| compound | space group | system | method | result |
|---|---|---|---|---|
| VAs$_{2}$O$_{7}$ | No. 4 | at 300 K | r2SCAN+U | κ$_{L}$ 2.9 W m⁻¹ K⁻¹; lattice thermal conductivity without isotope scattering 2.9 W m⁻¹ K⁻¹; κ$_{L}$ at 100 nm grain size 2.3 W m⁻¹ K⁻¹; thermal diffusivity α (lattice only) 1.4 mm²/s; C$_{V}$/V 2.13 MJ/(m³ K); heat-capacity-weighted relative anharmonic linewidth (% of phonon frequency) 2.2 |
| AlPSe$_{4}$ | No. 112 | at 300 K | r2SCAN+rVV10 | a-axis lattice thermal conductivity 2.5 W m⁻¹ K⁻¹; lattice thermal conductivity along [010] 2.5 W m⁻¹ K⁻¹; c-axis lattice thermal conductivity 0.57 W m⁻¹ K⁻¹ |
| PdGaF$_{6}$ | No. 2 | at 300 K | DFT-r2SCAN | κ$_{L}$ 9.7 W m⁻¹ K⁻¹; lattice thermal conductivity without isotope scattering 9.7 W m⁻¹ K⁻¹; κ$_{L}$ at 100 nm grain size 6.8 W m⁻¹ K⁻¹; thermal diffusivity α (lattice only) 3.4 mm²/s; C$_{V}$/V 2.85 MJ/(m³ K); heat-capacity-weighted relative anharmonic linewidth (% of phonon frequency) 2.7 |
| Al(TeO$_{3}$)F | No. 14 | at 600 K | DFT-r2SCAN | κ$_{L}$ 4.5 W m⁻¹ K⁻¹; lattice thermal conductivity without isotope scattering 4.5 W m⁻¹ K⁻¹; κ$_{L}$ at 100 nm grain size 3.5 W m⁻¹ K⁻¹; thermal diffusivity α (lattice only) 1.4 mm²/s; C$_{V}$/V 3.11 MJ/(m³ K); heat-capacity-weighted relative anharmonic linewidth (% of phonon frequency) 2.8 |